1. Cl<sub>8</sub>N<sub>2</sub>O<sub>4</sub>S<sub>5</sub> (space group P1): r²SCAN+D3 average volume per atom 21.7 Å³ per atom
2. La<sub>2</sub>NbO<sub>6</sub>Tl (space group C2/m): HSE06 average volume per atom 16.1 Å³ per atom
3. As<sub>2</sub>Be<sub>5</sub>Si (space group I-4m2): r²SCAN average volume per atom 13.8 Å³ per atom
4. TaIrGe (space group P63mc), no spin: r²SCAN average volume per atom 16.4 Å³ per atom